First-principles data

With PET-OMat-S (machine-learned potential), we obtain for a 2D sheet of TaS₂ (tantalum sulfide) (both in-plane lattice constants changed by +4%) a strain-induced change in total energy of 44.35 meV/atom and an average in-plane stress σ2D (+ tensile, − compressive) of 5.093 N/m.
Calculations on tetragonal InGa₃Al₂P₆ (indium gallium aluminum phosphide) [P4̄m2] (-3% biaxial strain parallel to (110), zero out-of-plane strain) with PET-OMat-S (machine-learned potential) yield a strain-induced change in total energy of 22.02 meV/atom and an average in-plane normal stress (+ tensile, − compressive) of -5.762 GPa.
Calculations on orthorhombic Fe₇Co intermetallic [Immm] (-0.5% isotropic strain within the (001) plane) with MACE-MPA-0 (machine-learned potential) yield a strain-induced change in total energy of 0.784 meV/atom and an average in-plane normal stress (+ tensile, − compressive) of -2.133 GPa.
With PET-OMat-S (machine-learned potential), we obtain for MnAs [Pnma] (-1.5% biaxial strain in the (001) plane, other dimensions held) a strain-induced change in total energy of 7.429 meV/atom and an average in-plane normal stress (+ tensile, − compressive) of -6.000 GPa.
Calculations on alpha-AlPO₄ (sheared by +2.25% between the [0001] and [112̄0] axes) with DFT (PBE) yield a strain-induced change in total energy of 0.877 meV/atom and a shear stress component of 0.887 GPa.
With DFT (PBE), we obtain for Ga2AsSb [Pmc21] (+2% uniaxial strain along [100]) a strain-induced change in total energy of 2.543 meV/atom and a σ (uniaxial, tension positive) of 1.559 GPa.
With DFT (PBEsol), we obtain for Cs2ClBr [P4/mmm] (+1.2% biaxial strain in the (001) plane) a strain-induced change in total energy of 0.874 meV/atom and an average in-plane normal stress (+ tensile, − compressive) of 0.447 GPa.
Calculations on BaB6 [Pm-3m] (-3.6% biaxial strain in the (110) plane) with PBE+D3(BJ) yield a strain-induced change in total energy of 35.01 meV/atom and an average in-plane normal stress (+ tensile, − compressive) of -15.17 GPa.
Calculations on rhombohedral Sn₂SSe [R3̄m] (-3% biaxial strain parallel to (101̄0), zero out-of-plane strain) with DFT (PBE) yield a strain-induced change in total energy of 19.26 meV/atom and an average in-plane normal stress (+ tensile, − compressive) of -4.058 GPa.
Calculations on tetradymite-type Sb₂SeTe₂ [R3̄m] (+1.6% biaxial strain parallel to (0001), zero out-of-plane strain) with PET-OMAD-S+D3(BJ) (machine-learned potential) yield a strain-induced change in total energy of 4.635 meV/atom and an average in-plane normal stress (+ tensile, − compressive) of 1.571 GPa.
Calculations on Ga2AlPAs2 [P3m1] (-1.5% biaxial strain in the (11-20) plane) with GFN1-xTB (tight binding) yield a strain-induced change in total energy of 3.790 meV/atom and an average in-plane normal stress (+ tensile, − compressive) of -1.859 GPa.
With MACE-MPA-0 (machine-learned potential), we obtain for orthorhombic LiCrTiO₄ (lithium chromium titanium oxide) [Imma] (+2.4% biaxial strain parallel to (010), zero out-of-plane strain) a strain-induced change in total energy of 8.989 meV/atom and an average in-plane normal stress (+ tensile, − compressive) of 5.436 GPa.